First-principles data

According to r2SCAN + T-matrix and Boltzmann transport, the Mo_i defect in BN (#216) (with 1 × 10²⁰ cm⁻³ of charge-neutral defects) (remark: this method missed its lab check) has a reduction in lattice thermal conductivity at room temperature of 79 % and an additional thermal resistivity at room temperature of 4.5 m K/kW.
At the PBEsol (partly with r2SCAN force constants) + T-matrix and Boltzmann transport level, the I_Ge defect in Ge (q = +1, defect density 1×10²⁰ cm⁻³, without phonon-carrier scattering) (remark: the same calculation in r2SCAN missed its lab check on dopants that give free carriers; rough, as its electronic state depends on the k-points; the host's gap nearly or wholly closes in this functional; the force constants are rough) shows a reduction in lattice thermal conductivity at room temperature of 55 % and an additional thermal resistivity at room temperature of 24 m K/kW.
According to r2SCAN + T-matrix and Boltzmann transport, the Mg_Hf defect in monoclinic HfO2 (#14) (q = +1, spin 1/2, defects at 1×10²⁶ m⁻³, phonon-electron scattering omitted, mean over crystal directions) (remark: this method missed its lab check on dopants that give free carriers; the defect's scattering is probably a little low; leaves out scattering by the defect's spin or reorientation; the host's anharmonic force constants fit less well than usual; rough, as a distortion around the defect is nearly unstable) has a reduction in lattice thermal conductivity at room temperature of 34 % and an additional thermal resistivity at room temperature of 39 m K/kW.
According to PBEsol (partly with r2SCAN force constants) + T-matrix and Boltzmann transport, the Te_Si defect in Si (with 1 × 10²⁰ cm⁻³ of charge-neutral defects) (remark: the same calculation in r2SCAN missed its lab check; rough, as its electronic state depends on the k-points; sensitive to a small gap between the defect's levels) has a reduction in lattice thermal conductivity at room temperature of 63 % and an additional thermal resistivity at room temperature of 13 m K/kW.
At the r2SCAN + T-matrix and Boltzmann transport level, the K_Ga defect in monoclinic Ga2O3 (octahedral Ga site, -2 charge state, free-carrier scattering neglected, defect concentration 1×10²⁰ cm⁻³, directionally averaged) (remark: this method missed its lab check on dopants that give free carriers; the defect's scattering is probably a little low; probably a little high, from the phonon mesh) shows a reduction in lattice thermal conductivity at room temperature of 23 % and an additional thermal resistivity at room temperature of 16 m K/kW.
According to HSE06 (partly with r2SCAN force constants) + T-matrix and Boltzmann transport, the B_P defect in zinc-blende AlP (#216) (neutral defect with 2 unpaired electrons, concentration 1 × 10²⁰ cm⁻³) (remark: the same calculation in r2SCAN missed its lab check; leaves out scattering by the defect's spin or reorientation; rough, as its electronic state depends on the k-points; rough, as an atom is too loosely held to be harmonic) has a reduction in lattice thermal conductivity at room temperature of 64 % and an additional thermal resistivity at room temperature of 17 m K/kW.
At the PBEsol (partly with r2SCAN force constants) + T-matrix and Boltzmann transport level, Al-site vanadium in alpha-Al2O3 (direction-averaged, q = +2, n_def = 1e20 cm⁻³, carrier-phonon scattering not included) (remark: the same calculation in r2SCAN missed its lab check on dopants that give free carriers; the defect's scattering is probably a little low) shows a reduction in lattice thermal conductivity at room temperature of 18 % and an additional thermal resistivity at room temperature of 6.0 m K/kW.
According to r2SCAN + T-matrix and Boltzmann transport, the Sr_Zn defect in OZn (defect charge q = 0, n_def = 1 × 10^20 cm^-3, orientation-averaged) (remark: this method missed its lab check) has a reduction in lattice thermal conductivity at room temperature of 38 % and an additional thermal resistivity at room temperature of 13 m K/kW.
At the r2SCAN + T-matrix and Boltzmann transport level, the F_i defect in AlAs (q = -1, defect density 1×10²⁰ cm⁻³, without phonon-carrier scattering) (remark: this method missed its lab check on dopants that give free carriers; the defect's scattering is probably a little low) shows a reduction in lattice thermal conductivity at room temperature of 55 % and an additional thermal resistivity at room temperature of 12 m K/kW.
According to r2SCAN + T-matrix and Boltzmann transport, interstitial Al in 4H-SiC (P63mc) (4H polytype, charge +1, no free-carrier scattering, 1e20 defects/cm³, averaged over directions) (remark: this method missed its lab check on dopants that give free carriers; the defect's scattering is probably a little low) has a reduction in lattice thermal conductivity at room temperature of 52 % and an additional thermal resistivity at room temperature of 2.5 m K/kW.
According to PBEsol (partly with r2SCAN force constants) + T-matrix and Boltzmann transport, Bi on C's site in C (Fd-3m) (neutral, 1 unpaired electron, 1e20 defects/cm³) (remark: the same calculation in r2SCAN missed its lab check; leaves out scattering by the defect's spin or reorientation; from a small supercell, whose images affect the defect strongly) has a reduction in lattice thermal conductivity at room temperature of 84 % and an additional thermal resistivity at room temperature of 2.2 m K/kW.
According to PBEsol (partly with r2SCAN force constants) + T-matrix and Boltzmann transport, the Mn_Ga defect in GaN (orientation-averaged, defect charge +2, spin moment 2 μB, concentration 1·10²⁰ cm⁻³, neglecting scattering by free electrons and holes) (remark: the same calculation in r2SCAN missed its lab check on dopants that give free carriers; the defect's scattering is probably a little low; leaves out scattering by the defect's spin or reorientation; the change in the bonds probably reaches beyond the atoms calculated; from a small supercell, whose images affect the defect strongly) has a reduction in lattice thermal conductivity at room temperature of 35 % and an additional thermal resistivity at room temperature of 2.3 m K/kW.